Calculated properties

Crystal & Space group & System & Method & Result \\
\hline
AuRhO2 & R-3m & - & mBJ & electron band mass 0.61 mₑ \\
PuSe2 & P4/nmm & +1.5% biaxial strain in the (001) plane & DFT-PBEsol & a 4.100 Å; length of lattice vector c 7.986 Å; mass per unit volume 9.944 g cm⁻³; average nearest-neighbour interatomic distance 2.912 Å; min. Se–1NN distance 2.899 Å; longest Se–neighbour distance in the first coordination sphere 3.010 Å \\
trigonal W$_3$S$_2$Se$_2$Te$_2$ & P3m1 & -2% biaxial strain parallel to (0001) & vdW-DF-cx & strain energy 13.01 meV/atom; average of the two in-plane principal stresses (tension taken as positive) -5.126 GPa \\
tetragonal ZrPt$_6$Ag & P4/mmm & - & DFT-PBEsol & ΔE$_f$ -0.55 eV atom⁻¹ \\
tetragonal RbTl$_2$TaSe$_4$ & I-42m & - & GAM & lowest zone-centre optic mode frequency (negative when imaginary) 19.77 1/cm \\
PbBi2S4 & R-3m & -1% biaxial strain in the (0001) plane & r2SCAN+rVV10 & out-of-plane strain normal to (0001) 1.075 % \\
orthorhombic NiAgCuAl & Pmmm & - & DFT-r2SCAN & density of states within about 0.2 eV of the Fermi energy 0.404 states/eV per atom; average electron speed at the Fermi level 6.184 10⁵ m/s \\
tetragonal IrPd$_4$Zn$_5$ & P4/mmm & - & DFT-PBEsol & average volume per atom 13.6 A^3/atom \\